r2SCAN meta-GGA run on LiPa3O8 (I4/mmm), (112) surface finished: surface energy = 0.8 J/m²
r2SCAN+U run on RbK6Mo3O13 (P-1) finished: formation energy = -2.1 eV per atom
r2SCAN meta-GGA run on Li3Ag2AuSc2Ga4O12 (C2/m) finished: magnetic moment = 0.0 μB per atom
a learned potential, on a structure that the potential relaxed and DFT didn't run on tetragonal La₄AlN₃ (I4mm, #107) finished: volume by a learned potential, on a structure that it relaxed and DFT didn't = 20.48 Å³ per atom, formation energy by a learned potential, on a structure that it relaxed and DFT didn't = -1.183 eV per atom, energy above rivals by a learned potential, on a structure that it relaxed and DFT didn't = 22 meV per atom
r2SCAN meta-GGA run on (112̄0) rhombohedral Pt₂Bi₃ surface (R3̄, #148) finished: surface energy = 0.7 J/m²
r2SCAN meta-GGA run on YMo5ReSe8 (P1) finished: density = 7.25 g/cm³, cohesive energy = 4.83 eV/atom
r2SCAN meta-GGA run on NiRu3Pt3 (Pnma) finished: volume = 14 Å³ per atom
HSE06 hybrid DFT run on Y3GaO6 (Cmc21) finished: volume = 13 Å³ per atom
G0W0 from r2SCAN (with r2SCAN's spin-orbit coupling added) run on orthorhombic Sn₂TeI₂ (Pnma, #62) finished: computed least direct gap by G0W0 with spin-orbit coupling = 1.87 eV, computed excess of the least direct gap over the band gap by G0W0 with spin-orbit coupling = 0.08 eV
r2SCAN meta-GGA run on (112) orthorhombic WCoB surface (Pnma, #62), no spin finished: work function = 4.9 eV
DFT (PBEsol) run on HfRe (Pm-3m), (221) surface finished: work function = 4.2 eV
r2SCAN+rVV10 run on tetragonal Rb₂Mg₇Te₈ (P4̄m2, #115) finished: computed band gap = 2.3 eV
HSE06 hybrid DFT run on rhombohedral LiAl₂SbO₆ (R3, #146) finished: computed least direct gap = 5.10 eV, computed band gap with spin-orbit coupling = 5.05 eV
r2SCAN meta-GGA run on monoclinic GaTeI (P2₁/c, #14) finished: magnetic moment = 0.0 μB per atom
r2SCAN meta-GGA run on tetragonal NdNi₂Si₂ (I4/mmm, #139) finished: shear modulus = 75 GPa, Young's modulus = 191 GPa
r2SCAN meta-GGA run on monoclinic Ba₃SiO₄(O₂) (C2/c, #15) finished: shear modulus = 24 GPa, Young's modulus = 64 GPa